{"compound": "Ag diffusion along the Σ17 (410)[001] symmetric tilt grain boundary in fcc Cu", "method": "RPBE", "remark": "the same calculation in r2SCAN missed its lab check; may depend on the cell's width", "barrier to silver migration by an interstitial or interstitialcy mechanism along [001] [eV]": 0.92, "barrier to silver migration by an interstitial or interstitialcy mechanism along [1-40] [eV]": 1.70}